Computed values

RPBE//rev-vdW-DF2 run on elementary step CH2CHCH2* + * → CH2CHCH* + H* on Ru(0001) finished: activation barrier from the adsorbed reactant = 0.36 eV
optB88-vdW//rev-vdW-DF2 run on decomposition of adsorbed SiFN(CH3)2 to adsorbed N(CH3)2 and adsorbed SiF on Co/Si-terminated CoSi(100) (remark: the same calculation in rev-vdW-DF2 missed its lab check) finished: activation barrier from the adsorbed reactant = 1.00 eV
r2SCAN+rVV10//rev-vdW-DF2 run on the reaction tmm* → CH2CCH2* + CH2* on Cu(111), tmm: trimethylenemethane (remark: the same calculation in rev-vdW-DF2 missed its lab check; the saddle has no imaginary mode on a rigid slab) finished: activation barrier from the adsorbed reactant = 1.95 eV
rev-vdW-DF2 run on the reaction Al(EtCp)Cl2* → AlCl2* + (EtCp)* on Al/Ir-terminated IrAl(110) (remark: this method missed its lab check) finished: activation barrier from the adsorbed reactant = 0.64 eV, energy of the transition state relative to the gas-phase reactant = -2.54 eV